{"formula": "Sn2Sc6Sb", "sg": "P-62m", "xc": "r2SCAN meta-GGA", "unscreened plasma energy of free electrons [eV]": 1.90, "least unscreened plasma energy over polarisations [eV]": 1.57, "lowest plasmon [eV]": 14.44, "sunlight absorbed by an opaque piece [%]": 53, "daylight through a 10 nm film [%]": 32, "width of hyperbolic range [eV]": 0.00}
{"formula": "GaPd4Ba2Sb3", "sg": "P-4m2", "xc": "r2SCAN meta-GGA", "unscreened plasma energy of free electrons [eV]": 4.11, "least unscreened plasma energy over polarisations [eV]": 2.79, "lowest plasmon [eV]": 11.93, "plasmonic quality −ε1/ε2 at 633 nm": 0.62, "sunlight absorbed by an opaque piece [%]": 42, "daylight through a 10 nm film [%]": 51}
{"formula": "IrSc3", "sg": "Pnma", "xc": "r2SCAN meta-GGA", "unscreened plasma energy of free electrons [eV]": 1.81, "least unscreened plasma energy over polarisations [eV]": 1.71, "lowest plasmon [eV]": 11.98, "sunlight absorbed by an opaque piece [%]": 48, "daylight through a 10 nm film [%]": 29, "width of hyperbolic range [eV]": 0.00}
{"formula": "Nb3Zr4", "sg": "P2_1/m", "xc": "r2SCAN meta-GGA", "unscreened plasma energy of free electrons [eV]": 3.22, "least unscreened plasma energy over polarisations [eV]": 3.00, "lowest plasmon [eV]": 17.78, "plasmonic quality −ε1/ε2 at 633 nm": 0.48, "sunlight absorbed by an opaque piece [%]": 32, "daylight through a 10 nm film [%]": 28}
{"formula": "YAgAuZn", "sg": "F-43m", "xc": "r2SCAN meta-GGA", "unscreened plasma energy of free electrons [eV]": 5.83, "lowest plasmon [eV]": 11.97, "plasmonic quality −ε1/ε2 at 633 nm": 1.4, "sunlight absorbed by an opaque piece [%]": 29, "daylight through a 10 nm film [%]": 49, "mean interband ε2 from 800 to 2500 nm": 37}
{"formula": "Pd4YSi", "sg": "Cmmm", "xc": "r2SCAN meta-GGA", "unscreened plasma energy of free electrons [eV]": 4.74, "least unscreened plasma energy over polarisations [eV]": 3.84, "lowest plasmon [eV]": 12.23, "plasmonic quality −ε1/ε2 at 633 nm": 0.62, "sunlight absorbed by an opaque piece [%]": 35, "daylight through a 10 nm film [%]": 31}
{"formula": "Pd2Nb", "sg": "Immm", "xc": "r2SCAN meta-GGA", "unscreened plasma energy of free electrons [eV]": 6.00, "least unscreened plasma energy over polarisations [eV]": 4.47, "lowest plasmon [eV]": 10.58, "sunlight absorbed by an opaque piece [%]": 40, "daylight through a 10 nm film [%]": 20, "width of hyperbolic range [eV]": 0.00}
{"formula": "Al3GaIrCa", "sg": "Pmma", "xc": "r2SCAN meta-GGA", "unscreened plasma energy of free electrons [eV]": 4.02, "least unscreened plasma energy over polarisations [eV]": 3.19, "lowest plasmon [eV]": 15.65, "sunlight absorbed by an opaque piece [%]": 48, "daylight through a 10 nm film [%]": 15, "width of hyperbolic range [eV]": 0.00}
{"formula": "Au2Y2Ca", "sg": "P4/mbm", "xc": "r2SCAN meta-GGA", "unscreened plasma energy of free electrons [eV]": 2.91, "least unscreened plasma energy over polarisations [eV]": 2.82, "lowest plasmon [eV]": 11.43, "plasmonic quality −ε1/ε2 at 633 nm": 0.76, "sunlight absorbed by an opaque piece [%]": 37, "daylight through a 10 nm film [%]": 39}
{"formula": "Au3MoTi4", "sg": "P4/mmm", "xc": "r2SCAN meta-GGA", "unscreened plasma energy of free electrons [eV]": 3.95, "least unscreened plasma energy over polarisations [eV]": 2.89, "lowest plasmon [eV]": 11.71, "sunlight absorbed by an opaque piece [%]": 42, "daylight through a 10 nm film [%]": 22, "width of hyperbolic range [eV]": 0.00}
{"formula": "Ru5MoSc4", "sg": "P4/mmm", "xc": "r2SCAN meta-GGA", "unscreened plasma energy of free electrons [eV]": 4.92, "least unscreened plasma energy over polarisations [eV]": 2.62, "lowest plasmon [eV]": 10.95, "sunlight absorbed by an opaque piece [%]": 41, "daylight through a 10 nm film [%]": 23, "width of hyperbolic range [eV]": 0.00}
{"formula": "RhRuLa2B2N2", "sg": "P-4m2", "xc": "r2SCAN meta-GGA", "unscreened plasma energy of free electrons [eV]": 4.18, "least unscreened plasma energy over polarisations [eV]": 2.40, "lowest plasmon [eV]": 12.44, "sunlight absorbed by an opaque piece [%]": 49, "daylight through a 10 nm film [%]": 34, "width of hyperbolic range [eV]": 0.00}
{"formula": "SnIn3Cu4", "sg": "Pmm2", "xc": "r2SCAN meta-GGA", "unscreened plasma energy of free electrons [eV]": 7.87, "least unscreened plasma energy over polarisations [eV]": 6.92, "lowest plasmon [eV]": 11.98, "plasmonic quality −ε1/ε2 at 633 nm": 0.71, "sunlight absorbed by an opaque piece [%]": 19, "daylight through a 10 nm film [%]": 16}
{"formula": "LaPd5Au2", "sg": "I4/mmm", "xc": "r2SCAN meta-GGA", "unscreened plasma energy of free electrons [eV]": 3.66, "least unscreened plasma energy over polarisations [eV]": 3.53, "lowest plasmon [eV]": 22.85, "plasmonic quality −ε1/ε2 at 633 nm": 0.11, "sunlight absorbed by an opaque piece [%]": 42, "daylight through a 10 nm film [%]": 23}
{"formula": "Al2AgLa", "sg": "Cmcm", "xc": "r2SCAN meta-GGA", "unscreened plasma energy of free electrons [eV]": 4.38, "least unscreened plasma energy over polarisations [eV]": 3.48, "lowest plasmon [eV]": 12.13, "plasmonic quality −ε1/ε2 at 633 nm": 0.08, "sunlight absorbed by an opaque piece [%]": 43, "daylight through a 10 nm film [%]": 29}
{"formula": "Sc2Ir4GaAl", "sg": "P4/mmm", "xc": "r2SCAN meta-GGA", "unscreened plasma energy of free electrons [eV]": 1.99, "sunlight absorbed by an opaque piece [%]": 45, "daylight through a 10 nm film [%]": 21, "mean interband ε2 from 800 to 2500 nm": 34}